Calculated properties

[r2SCAN+rVV10] GeSbTeSe glass (atomic ratio Ge:Sb:Te:Se = 22:10:29:39) (remark: a learned potential made the glass): ε∞ = 10.2, ε(0) = 17.4
[r2SCAN+rVV10] Al–Si–Hf–O glass (17 at.% Al, 11.9 at.% Si, 7.2 at.% Hf and 63.8 at.% O) (remark: a learned potential made the glass): ε∞ = 2.92, ε(0) = 8.54
[r2SCAN+rVV10] amorphous Y43Zr43Hf14 oxide (remark: a learned potential made the glass): ε∞ = 4.37, ε(0) = 21.5
[r2SCAN+rVV10] amorphous Ge40Si27Se33 (remark: a learned potential made the glass): ε∞ = 11.7, ε(0) = 16.3